Simulation summary

According to rev-vdW-DF2//r2SCAN+rVV10, bis(ethylbenzene)molybdenum adsorbed on a full inhibitor layer of trimethoxy(propyl)silane (bound by Si(nPr)(OMe)3 + H* → SiC5H13O2* + CH4O; 2.8 per nm²), less one molecule per cell, on a-SiO2 with a surface OH coverage of 4.1 per nm² (1.45 nm² of surface per supercell) (remark: not checked against measurements; one patch of a glass that a learned potential made; the slab has a lower form) has a molecular adsorption energy, E(surface + molecule) − E(surface) − E(molecule) of -0.82 eV.

According to r²SCAN, H interstitial at the coincidence-site interface between Si-terminated CoSi2(111) and Ta-terminated WC-type TaN(0001) (one solute per 0.86 nm² of interface, lattice-matched at 7:12 surface cells with a 10.9° twist, mismatch strain of -2.2% and -2.2% taken up by TaN) (remark: not checked against measurements; an idealized interface, with no sites tried inside the TaN) has an E_seg at the most stable site, relative to a bulk CoSi2 interstitial site (negative = bound) of -1.26 eV.

At the r2SCAN+rVV10//rev-vdW-DF2 level, the reaction Ti(CH3)Cl3(g) + 7/2 SiH4(g) → TiSi2(s) + 3/2 SiCl2(g) + 13/2 H2(g) + CH4(g) (remark: this method missed its lab check, putting depositions too far uphill) shows a reaction energy from total electronic energies of 1.25 eV, a Gibbs free energy of reaction at 200 °C and 1 bar partial pressure of each gas of -1.24 eV, a Gibbs free energy of reaction at 300 °C and 1 bar partial pressure of each gas of -1.73 eV and a Gibbs free energy of reaction at 400 °C and 1 bar partial pressure of each gas of -2.22 eV.

According to RPBE, the bcc W(110) / 6 atomic planes of Ta-terminated anti-CdI2-type Ta2N(0001) / bcc W(110) junction (stack given from the bottom up, 9/8/9 in-plane cell matching, maximum strain 2.1%, parallel close-packed rows) (remark: the same calculation in r2SCAN missed its lab check; an idealized interface) has a W_adh (Ta2N/upper W) of 5.45 J m-2.

At the r2SCAN+rVV10 level, In in place of Ti at the head-to-tail 90° domain wall on (101) in tetragonal PbTiO3 (charge -1, defect at (0.5, 0.5, 0.5) of the non-polar parent's cell, one defect per 89 Å² of wall) (remark: not checked against measurements; a lower bound) shows an energy barrier for moving the defect-free domain wall over the same wall area of 0.043 eV.

According to r2SCAN ΔSCF on r2SCAN+rVV10 geometries, a Br atom (bonded to 3 F, and to O of the surface) of intact adsorbed BrF3 on hydroxylated α-Al2O3(0001) surface with 15.3 bridging OH groups per nm² (adsorbate coverage of 0.73 per nm²) (remark: not checked against measurements) has an initial-state term of ΔE_B(Br 3d5/2) relative to Br attached to 3 F in BrF3 gas of -1.75 eV.

According to r²SCAN, an O atom (bonded to 3 Ga; 2.83 Å from the defect) at an O vacancy holding one H (charge -1; as H on metal; the missing O was bonded to 3 Ga; nearest metals Ga at 1.3 Å, Ga at 1.6 Å, Ga at 2.6 Å, Ga at 3.5 Å and Ga at 3.5 Å) in amorphous Ga2O3 (remark: such values missed their lab check; a learned potential made the glass; metals trap two of the electrons, and in HSE06 such forms are almost never as stable as charge +1) has a ¹⁷O C_Q of 5.40 MHz and a quadrupolar asymmetry parameter η_Q of 0.23.

According to HSE06, a Ge vacancy close to the interface of a Si0.75Ge0.25 epilayer pseudomorphically strained to Si(001) (distance from interface 1 into Si0.75Ge0.25 = 2.1 Å, 4 bonds to Si) (remark: one site in one model; one charge is only metastable; a nearby site is lower; a lower state of another sort isn't counted; this method missed its lab check) has a vertical transition level relative to the valence band maximum of Si0.75Ge0.25, q = +1 → 0 of 0.04 eV, an ionic relaxation energy in charge state 0 after a vertical transition from charge state +1 of 0.20 eV and a ΔQ (+1/0) of 5.0 amu^½ Å.

At the LAK ΔSCF on r2SCAN geometries level, a Zn atom (neighbours O at 1.96, 1.97, 1.97 and 2.38 Å; nearest metal In at 3.04 Å; 2.77 Å from the defect) at an O vacancy (charge +2; the missing O was bonded to 1 Ga and 2 Zn; nearest metals Zn at 2.2 Å, Ga at 2.5 Å, Zn at 2.8 Å, Ga at 3.1 Å and Ga at 3.5 Å) in amorphous form of InGaZnO4 (remark: not checked against measurements; a learned potential made the glass; without the cell's charged background, about 0.2 eV higher per unit of positive charge) shows a zinc 2p core-level binding energy minus its mean value in the film without defects of 0.59 eV.

At the CCSD(T)//PBE0-D3(BJ) level, the gas-phase reaction Ti(SiMe3)(OMe)3 → Ti(OMe)3 + SiMe3 (remark: not checked against measurements) shows a ΔH_diss(298 K) of the bond of 207.7 kJ/mol.

According to rev-vdW-DF2, flake-C13 adsorbed on Rh(211) (flake-C13: three fused rings of six bare carbon atoms, around one that they share) has a minimum bond length from adsorbed-species carbon to surface rhodium of 1.92 Å and a max. C-C bond length (adsorbate) of 1.49 Å.

According to r2SCAN-D4//ωB97X-D3(BJ), gaseous C2F2 (name: difluoroacetylene) has an IP_ad of 10.65 eV.

According to r²SCAN, V_Cu on the Al–Cu-terminated C2/m CuAl(20-1) surface (ideal cut, cell with β = 125°) (remark: not checked against measurements; a lower path may exist; a lower form of the defect may exist; another, rearranged cut of this plane is lower; this ideal face wouldn't be stable in equilibrium) has a Vineyard attempt frequency across [0-10] of 130 THz and a TS imaginary frequency, magnitude, across [0-10] of 1.7 THz.

According to HSE06 + Boltzmann transport with a constant mean free path, SrCu (P63/mmc) (r2SCAN structure) (remark: the same calculation in r2SCAN missed its lab check; without dispersion, so weakly bound layers or chains may lie too far apart) has an ordinary R_H (B ∥ a, B → 0, 295 K) of -3.80 ×10⁻¹⁰ m³/C, a 295 K low-field ordinary Hall coefficient (B along c, electrons negative, holes positive) of 2.20 ×10⁻¹⁰ m³/C and a direction-averaged initial slope dρ_H/dB of the ordinary Hall resistivity at 295 K (negative if electron-like) of -1.80 ×10⁻¹⁰ m³/C.

According to scalar-relativistic r2SCAN, an isolated system of one neutral silicon atom and one neutral thallium atom (pair potential normalized to the Coulomb repulsion of the bare nuclei, lowest electronic state obtained) (remark: not checked against measurements) has a Coulomb screening function at an internuclear distance of 0.25 Å of 0.162, a Coulomb screening function at an internuclear distance of 0.3 Å of 0.124, a Coulomb screening function at an internuclear distance of 0.35 Å of 0.0980, a Coulomb screening function at an internuclear distance of 0.4 Å of 0.0782, a Coulomb screening function at an internuclear distance of 0.45 Å of 0.0627 and a Coulomb screening function at an internuclear distance of 0.5 Å of 0.0507.

At the RPBE on rescaled r2SCAN geometries level, an isolated 1.71 nm thick (100) slab of PtAl (P213) (thickness: 14 atomic layers, termination on both faces: Al/Pt cut 0.92 Å above the next Al/Pt layer, temperature: 300 K, current direction: more conductive in-plane <100>) (remark: not checked against measurements) shows a width-normalized ballistic conductance of 5.43 G₀/nm, a ballistic conductance per unit cross-sectional area of 0.243 ×10¹⁵ S/m², a conductance per unit cross section relative to bulk in the ballistic limit of 1.05 and an electrical conductivity normalized to the bulk value for the same constant relaxation time of 1.10.

At the r²SCAN level, titanium-doped ZrO2, antipolar orthorhombic phase (Pbca), dopant concentration 6.25% of cation sites (in-plane cell vectors of the polar phase's (001) plane scaled by -3% biaxial strain, own orientation of lowest energy, one special quasi-random Zr30Ti2O64 cell) (remark: not checked against measurements) shows a smallest of the three pseudocubic lattice parameters of 4.901 Å, a second-longest pseudocubic lattice parameter of 5.129 Å and a length of the longest pseudocubic cell edge of 5.287 Å.

At the optB88-vdW//rev-vdW-DF2 level, the reaction Ti(N(CH3)2)2Cl2(g) + 11/3 Al(C2H5)3(g) → Al3Ti(s) + 2/3 AlCl3(g) + 2 CH3NCH2(g) + 11 C2H4(g) + 13/2 H2(g) (remark: this method missed its lab check, putting depositions too far uphill) shows a reaction energy from total electronic energies of 12.63 eV, a Gibbs free energy of reaction at 200 °C and 1 bar partial pressure of each gas of 1.26 eV, a Gibbs free energy of reaction at 300 °C and 1 bar partial pressure of each gas of -0.71 eV and a Gibbs free energy of reaction at 400 °C and 1 bar partial pressure of each gas of -2.67 eV.

At the r2SCAN+rVV10 level, CO on the AlN(0001) surface with 3/4 ML NH2 and 1/4 ML NH3 on the top Al atoms (undissociated, 1.00 molecules/nm²) (remark: the slab has an unscreened polarization field) shows a shortest nonbonded C···N distance between adsorbate C and surface N of 3.09 Å and a largest C-O bond length change, adsorbed minus free molecule of 0.001 Å.

At the HSE06 level, NaAlSi (P4/nmm) (r2SCAN structure) shows a product of bulk resistivity and electron mean free path for current along a, with constant mean free path of 70.3 ×10⁻¹⁶ Ω m², a ρ₀λ product along c (constant mean free path approximation) of 1010 ×10⁻¹⁶ Ω m² and a ρ·λ (constant-MFP model, with ρ taken as 3/Tr σ) of 102 ×10⁻¹⁶ Ω m².

At the r2SCAN-D4//ωB97X-D3(BJ) level, the gas-phase dissociation MoO(Me-amd)2 → MoO(Me-amd) + Me-amd (Me-amd: N,N'-dimethylacetamidinato) (remark: not checked against measurements) shows a bond cleavage energy at 0 K of 4.36 eV.

At the rev-vdW-DF2 level, CHC(ads) on Ru(10-11) (slab area 0.93 × 10⁻¹⁴ cm² per cell) (remark: a forced packing, past saturation) shows a WF at 10.8 per nm² of 3.86 eV and an adsorbate Bader charge, averaged over the adlayer, at 10.8 adsorbates/nm² of -0.52 e.

At the harmonic transition-state theory on RPBE//rev-vdW-DF2 level, the loss of one H atom from adsorbed CH2CHC to the Co/Si-terminated CoSi(100) surface, leaving CHCHC* and H* (remark: the saddle is mainly another motion than the bond's breaking) shows a log10 of the forward rate constant in s⁻¹ at 200 °C of 4.5, a log10 of the forward rate constant in s⁻¹ at 300 °C of 6.0, a log10 of the forward rate constant in s⁻¹ at 400 °C of 7.1 and a log10(k_rev/s⁻¹) at 300 °C, per site at unit coverages of 7.5.

According to LDA on r2SCAN+rVV10 geometries, a KNbO3(001) thin-film capacitor (polar tetragonal P4mm phase) with Ni-terminated NiAl(001) electrodes at zero bias (short circuit) (single-domain NbO2-terminated slab, 17 cation layers thick, CsCl-type NiAl constrained to the slab's in-plane lattice, abrupt contacts) (remark: the same calculation in HSE06 missed its lab check; sensitive to the k-mesh; carriers spilled into the film in r2SCAN+rVV10, so barriers and fields reflect a pinned band edge, not the interface) has an n-type Schottky barrier with polarisation pointing away from the interface of -0.11 eV, an E_C − E_F at the interface that the polarisation points towards of -0.45 eV, a hole Schottky barrier height with polarization pointing away from the interface of 1.63 eV and an E_F − E_V at the interface that the polarisation points towards of 1.97 eV.